First-principles data

Formula  System  Method  Remark  Core-level shift (CLS) of Ga 2p from its mean binding energy at interior sites of the amorphous InGaZn₄O₇ [eV]
a-Al₂O₃ on a-InGaZn₄O₇  Ga atom (bonded to 5 O at 1.79 to 2.21 Å; 1.0 Å into the amorphous InGaZn4O7 from the interface) in a stack  r2SCAN ΔSCF on HSE06 geometries  atoms' shifts narrowly missed their lab check; one small model of the interface  -0.17